| Formula | Space group | Case | Functional | Remark | Result |
|---|---|---|---|---|---|
| rock-salt magnesium oxide | - | Cr at an interstitial site | DD-RSH-CAM | the guest may have taken a host atom's site | nearest-neighbour Cr–O distance, charge state +4 1.78 Å |
| zirconium silicate | I4₁/amd, #141 | substitutional Cr on the Si site | DD-RSH-CAM | - | nearest-neighbour Cr–O distance, charge state +2 1.60 Å; off-center distance of the Cr dopant, charge state +2 0.00 Å; nearest-neighbour Cr–O distance, charge state +1 1.66 Å; off-center distance of the Cr dopant, charge state +1 0.00 Å; nearest-neighbour Cr–O distance, charge state 0 1.72 Å; off-center distance of the Cr dopant, charge state 0 0.00 Å |